Simulation summary

slab model of the cubic ZrO2 (111) surface (Fm-3m, free-standing, 5 cation layers), at +1.5% biaxial strain, bare, held to its symmetry; r2SCAN+rVV10 (remark: not checked against measurements; keeps its phase only while its symmetry is held; the k-mesh can miss a band edge); electron affinity (from the bulk band edge, mean of both faces): 3.21 eV
t-HfO2 (110) slab in vacuum (P42/nmc, 6 cation layers), Miller indices referred to a 3.6 × 3.6 × 5.2 Å cell, 3 H2O adsorbed per 26 Å² surface cell on each side; HSE06 on r2SCAN+rVV10 geometries (remark: not checked against measurements; some molecules are loosely bound and turn easily; sensitive to the arrangement of H; the k-mesh can miss a band edge); electron affinity (from the bulk band edge, mean of both faces): 0.55 eV
freestanding Hf0.5Zr0.5O2 membrane with (-111) faces and 3 cation layers, derived from the monoclinic P21/c polymorph, Hf/Zr alternating plane by plane, after adsorption of 4 H2O per side per 44 Å² cell; one-shot HSE06 on r2SCAN+rVV10 orbitals and geometries (remark: not checked against measurements; some molecules are loosely bound and turn easily; sensitive to the arrangement of H; the k-mesh can miss a band edge); electron affinity (from the bulk band edge, mean of both faces): 0.85 eV